DFT results

| formula | space group | case | method | remark | m_e* [m_e] |
|---|---|---|---|---|---|
| Ba2 O6 Sn1 Ti1 | Pmm2 | -0.5% biaxial strain in the (010) plane | DFT (PBEsol) | - | 0.36 |
| As2 Ca1 O6 | P-31m | - | PBE+D3(BJ) | - | 0.46 |
| La4 Lu1 O9 Y1 | Cm | +1% biaxial strain in the (100) plane | DFT (PBEsol) | - | 1.42 |
| Ge3 Na1 P3 | Pmc2_1 | -1% biaxial strain in the (001) plane | PBE+D3 | - | 0.39 |
| Br3 Ge2 I3 Rb2 | Cm | - | LAK | - | 0.08 |
| Cd1 Se4 Zn3 | Cm | at 12 GPa | DFT (PBE) | - | 0.11 |
| gallium(III) sulfide (Ga2S3) | Cc | on the lattice of Ga2Se3 | DFT-LDA | - | 0.24 |
| YSc3Ga3N7 | R3m | - | DFT (PBEsol) | - | 0.37 |
| silver thioarsenite (Ag3AsS3) | R3c | - | DFT (PBEsol) | - | 0.45 |
| Br1 Cl1 F2 Pb2 | P4mm | -1.5% uniaxial strain along [100] | optB86b-vdW | - | 0.46 |
| GeSi2O6 | C222 | +0.5% uniaxial strain along [010] | DFT (PBEsol) | - | 0.54 |
| Cl4 Cs6 O1 | R-3c | on the lattice of Cs6OBr4 | DFT-LDA | - | 0.37 |
| PTO (PbTiO3) | P4mm | - | PW91 | doubtful | 0.83 |
| Mg1 O2 Zn1 | Pmn2_1 | +3% uniaxial strain along [010], other dimensions held | DFT (PBE) | - | 0.27 |
| Mg3 S3 Se1 Zn1 | Pmm2 | -3% biaxial strain in the (001) plane, other dimensions held | DFT (PBEsol) | - | 0.23 |
| Hf2N2S | P63/mmc | -4.5% biaxial strain in the (0001) plane, other dimensions held | r2SCAN+rVV10 | - | 0.39 |